DFT results

DFT-r2SCAN run on ordered CdSe₀.₅S₀.₂₅Te₀.₂₅ in Cmmm finished: volume per atom = 23.5 Å³/atom
r2SCAN+rVV10 run on B₆P₂AsSb₃ in P3m1, -2.4% biaxial strain in the (10-10) plane finished: volume per atom = 14.5 Å³/atom